compound, symmetry, case, method, remark, result, lab value
ordered Mg0.25Zn0.75O, Amm2, -, PBE, -, lattice constant a 3.295 angstrom; b 7.928 angstrom; c lattice constant 7.903 angstrom, -
ordered Hf0.25Ti0.75Si, Pm, -, r2SCAN, -, electronic density of states near the Fermi level (within about 0.4 eV) 0.336 states/eV per atom, -
NiFe2Ru, P4/mmm, "(110) facet, 8.4 Å slab", AM05, -, electronic density of states near the Fermi level (within about 0.2 eV) 1.515 states/eV per atom; spin polarization near the Fermi level 0.44 %; maximum local spin moment 2.981 μ_B, -
PtHfSi, Pnma, "(001) facet, 18.7 Å slab", PBEsol, -, WF 4.25 eV, -
AlGa2PAs2, Imm2, -, PBE, -, bulk modulus K 68 GPa, -
GaInSSe, -, freestanding sheet, PBEsol, doubtful, IP 5.92 eV, -
Bi3SbTe6, -, sheet, PBEsol, -, electron affinity χ 4.45 eV, -
SrRuO3 (SRO), Pnma, "(100) facet, 8.2 Å slab", PBE, -, electronic density of states near the Fermi level (within about 0.2 eV) 0.878 states/eV per atom, -
AlBAs2, R3m, "(11-20) facet, 5.5 Å slab", PBE0@PBE, -, theoretical energy gap 1.60 eV, -
ordered Zr0.25Ti0.75O2, Cm, "neutral hydrogen in an interstitial position, 36-atom cell, μi = μi(pure element)", PBEsol, -, ΔEf 0.30 eV, -
CoPt2Ni, Pmmm, -, EAM (force field), without LO-TO splitting, highest phonon wavenumber at q = 0 (without LO–TO splitting) 245 1/cm, -
HfZrMo4, F-43m, "W substituting for Hf, 1 in 4", PBE, -, lattice constant a 7.564 angstrom; ⟨d⟩ from the doped site to its 16 NNs 3.154 angstrom; volumetric strain based on volume per atom -1.146 %, -
fluorite CdF2, Fm-3m, "(111) surface, 9.3 Å film", PBEsol, -, IP 8.26 eV, "CdF2 (Fm-3m): ionisation energy 11.7 eV (photoemission threshold, UPS)"
ordered AlP0.75As0.25, R3m, "(11-20) facet, 7.8 Å slab", PBEsol, -, theoretical energy gap 1.20 eV, -
FeB-type titanium monosilicide, -, "(010) facet, 7.2 Å slab", PBEsol, -, total DOS at the Fermi energy 0.601 states/eV per atom, -
alpha-quartz silica, -, "(0001) facet, 10.9 Å slab", PBE+D3(BJ), doubtful: it includes the strain energy of another functional's geometry, surface energy per unit area 2.37 J/m2, "SiO2 (quartz, P3121): mean surface energy 0.78 J/m² (powder)"